When the Mg_{i} defect in cristobalite-like GeSe2 [I-42d] is calculated with r²SCAN+rVV10, the closest magnesium–selenium distance, charge state +2 is 2.60 Å and the closest magnesium–selenium distance, charge state 0 is 2.53 Å.